DFT results

compound; functional; remark; energy of the defect at the boundary minus that of the same defect in bulk TiN [eV]
diffusion of the N vacancy along the Σ5 (310)[001] symmetric tilt grain boundary in rock-salt TiN; DFT (PBEsol); not checked against measurements; -0.37